Simulation summary

Crystal, Symmetry, System, Method, Remark, Result
Cl/Ta(110) with 19.6 Cl atoms nm⁻² adsorbed on the originally clean surface, -, surface area of 0.92 nm² per cell, r2SCAN+rVV10, "a rebuilt layer, which a real surface needn't reach", Q_Bader (mean) of added Cl bound to 1 Ta -0.50 e; mean length of the Cl-Ta bonds formed by added Cl with Ta coordination number 1 2.277 Å
amorphous oxide with a metal composition of In:Ga:Zn = 4:1:1, -, "H atom (neighbours Zn at 1.73 Å (which has 3 O), In at 1.92 Å (5 O); nearest O at 2.58 and 2.60 Å) at interstitial H (charge -1; as H on metal; nearest metals Zn at 1.7 Å, In at 1.9 Å, In at 3.1 Å, Zn at 3.2 Å and In at 3.2 Å)", LAK on r2SCAN geometries, "such values missed their lab check, which had only other elements; a learned potential made the glass; usually not the lowest form at this charge", nuclear quadrupole coupling constant C_Q of ²H 0.052 MHz; η_Q 0.34
"H-saturated Ge(100)-2×1 (two H per dimer, one on each Ge)", -, "band of the N-C stretch of CH2 bonded to C and N (mixed with the N-C stretch of CH3 bonded to N; the lower in wavenumber of 2 such; one mode per cell) at the reacting site after the step Ge-H* + Hf(NEtMe)4 → Ge-Hf(NEtMe)3* + HNEtMe, in-plane cell area of 1.3 nm²", rev-vdW-DF2, the product may have lower forms, harmonic frequency 1147 cm^-1
amorphous In-Ga-O with In:Ga = 1:2, -, "Ga atom (bonded to 4 O; 3.76 Å from the defect) at an O vacancy (charge +2; the missing O was bonded to 2 In and 1 Ga; nearest metals In at 2.1 Å, Ga at 2.2 Å, In at 2.5 Å, In at 2.9 Å and In at 3.1 Å)", HSE06 on r2SCAN geometries, such values missed their lab check; a learned potential made the glass; includes a lasting rearrangement of the glass, gallium-71 quadrupolar coupling C_Q -17.6 MHz
CH3CH(CH2)CH3 adlayer on Al-terminated NiAl(100), -, in-plane cell area 1.0 nm², r2SCAN+rVV10//rev-vdW-DF2, "not checked against measurements; a forced packing, past saturation", "mean formation energy per adsorbate at 6.0 per nm², against CH4(g) and H2(g) 2.63 eV; mean formation energy per adsorbate at 7.0 per nm², against CH4(g) and H2(g) 3.26 eV; mean formation energy per adsorbate at 8.0 per nm², against CH4(g) and H2(g) 4.40 eV"
excess fluorine atom in a-Ta75Si25, -, "without quantum tunnelling, averaged across cells", r2SCAN + harmonic transition-state theory, "not checked against measurements; a most stable site has a host atom moved to another place, and a lower one may have been missed; for H in metallic glasses such barriers are mostly above the measured ones; a learned potential made the glass; may be off by several orders of magnitude", common logarithm of the diffusion coefficient D (m² s⁻¹) at 25 °C -34.5; common logarithm of the diffusion coefficient D (m² s⁻¹) at 100 °C -28.9; common logarithm of the diffusion coefficient D (m² s⁻¹) at 400 °C -19.0
amorphous In-Zn oxide (In:Zn = 1:5), -, "O atom (of a hydroxyl; neighbours Zn at 1.98 Å (which has 4 O), Zn at 2.00 Å (4 O), Zn at 2.13 Å (4 O); H at 0.968 Å; 0.97 Å from the defect) at interstitial H (charge +1; as a hydroxyl; nearest metals Zn at 2.5 Å, Zn at 2.5 Å, Zn at 2.6 Å, Zn at 2.7 Å and Zn at 2.8 Å)", LAK with a full core hole on r2SCAN geometries, such values missed their lab check; a learned potential made the glass; includes a lasting rearrangement of the glass, O K-edge onset energy relative to that of the same atom in the defect-free cell 0.95 eV; defect-induced shift of the same atom's O K-edge absorption centroid 1.07 eV
Ga vacancy (V_Ga) near the heterojunction of pseudomorphic Al0.25Ga0.75N with GaN(0001), -, "3.6 Å into GaN from interface 1, Ga-face GaN (0001) / Al0.25Ga0.75N, 4-fold N coordination", r²SCAN, one site in one model; shallow levels aren't counted; the defect moves or rebonds away from this site, "charge state with minimum formation energy at the GaN VBM 3 e; q(E_F = E_CBM), GaN -3 e"
MoP, "P-6m2, no. 187", "Sn diffusion via vacancies, substituting for P, as a complex with a vacant P site", r²SCAN, not checked against measurements; activation energies built on it missed their lab check, "E_m in the (001) plane 2.17 eV; E_m (3D), upper bound 3.93 eV; highest saddle-point energy for solute jumps, relative to the most stable solute–vacancy pair 2.17 eV"
the second transition state in the aqueous cleavage of the Si-Si bond of SiF3-Si(OH)3 (a cluster model of silicon) by HF2⁻, -, "3 further explicit waters, etchant at 1 mol/L, associative path; at this point: Si-F forms and H transfer", B3LYP-D4/C-PCM, -, Si–Si distance to the leaving group 2.345 Å; imaginary frequency magnitude 133 cm^-1; d(Si–F) of the forming bond 2.391 Å; ∠(incoming group···central atom–leaving group) 79 °
baddeleyite-type HfO2, -, "defect pair of Y substituting for Hf and In substituting for Hf, charge -1, spin 1/2, about C1 symmetry, nucleus: O with 2 Hf at 2.10 to 2.13 Å and 1 In at 2.50 Å, with the most spin", DD-PBE0 on HSE06 geometries, this charge is never the stable one, isotropic hyperfine interaction with the oxygen-17 nucleus -40.8 MHz; A_dip(¹⁷O) (A∥ = A_iso + 2A_dip) -118 MHz; nuclear quadrupole coupling constant of ¹⁷O -14.1 MHz; integrated spin magnetization in the atom's Voronoi volume 0.779 electrons
OsSi, "Pm-3m, no. 221", "unsupported (111) film with a thickness of 1.78 nm, made, 21 atomic layers thick, Si-terminated top and bottom, current in the [10-1] direction at 300 K", PBEsol on rescaled r2SCAN geometries, not checked against measurements, ballistic conductance per unit width for a Fermi level shift of -0.2 eV 13.2 G₀/nm; ballistic conductance per unit width for a Fermi level shift of -0.1 eV 12.9 G₀/nm; ballistic conductance per unit width for a Fermi level shift of +0.1 eV 9.49 G₀/nm; ballistic conductance per unit width for a Fermi level shift of +0.2 eV 8.68 G₀/nm
initially bare Cu2O(111) surface at HBr coverage of 2.4 nm⁻², -, surface area of 1.24 nm² per cell, r2SCAN+rVV10, "a rebuilt layer, which a real surface needn't reach", "mean Bader charge of lifted surface Cu bonded to 2 Br from the added atoms, before modification 0.63 e; average Bader charge after modification on lifted surface Cu bonded to 2 added Br 0.57 e; pre-modification mean bond distance of intact back bonds to Cu for lifted surface Cu coordinated by 2 added Br 2.703 Å; avg. d(Cu–Cu) of intact backbonds after modification (lifted surface Cu bound to 2 added Br) 2.925 Å"
bimolecular gas-phase insertion step SiF2 + SiH(CH3)3 → CH3SiH(CH3)SiF2CH3, -, -, ωB97X-D3(BJ), -, Hirshfeld charge on the less positive Si at the reaction site in the product 0.26 e; Hirshfeld charge on the more positive Si at the reaction site in the product 0.41 e
gaseous SnH(OMe)2, -, name: hydridodimethoxotin, G0W0@ωB97X-D3(BJ)//ωB97X-D3(BJ), not checked against measurements, "ionization energy of occupied level 1, counted from the highest, degenerate levels grouped 8.6 eV; ionization energy of occupied level 2, counted from the highest, degenerate levels grouped 10.2 eV; ionization energy of occupied level 3, counted from the highest, degenerate levels grouped 10.7 eV; ionization energy of occupied level 4, counted from the highest, degenerate levels grouped 11.0 eV; ionization energy of occupied level 5, counted from the highest, degenerate levels grouped 11.4 eV; ionization energy of occupied level 6, counted from the highest, degenerate levels grouped 11.9 eV"
amorphous oxide with a metal composition of In:Ga:Zn = 1:3:6, -, "O atom (neighbours Ga at 1.86 Å (which has 4 O), Ga at 1.90 Å (4 O), Zn at 2.05 Å (4 O), Zn at 2.10 Å (4 O)), pristine, quenched model 8", LAK ΔSCF on r2SCAN geometries, not checked against measurements; a learned potential made the glass, "E_B(O 1s) − ⟨E_B(O 1s, defect-free film)⟩ 1.30 eV"